First-principles data

r²SCAN+rVV10 run on Ni2N (space group P4/mmm) finished: bulk modulus K = 256 GPa